Calculated properties

Compound & Symmetry & Case & Method & Remark & Result \\
\hline
CoMnTi₂ & P4/mmm, no. 123 & (110) surface, 4.2 Å film & PBEsol & doubtful & mean nearest-neighbor separation 2.363 Å; distance between the top and bottom atomic planes of the slab 2.114 Å; smallest interatomic separation 2.362 Å \\
In3Al2As5 & R3m & (11-20) surface, 8.4 Å film & PBEsol & - & surface energy σ 0.58 J m-2 \\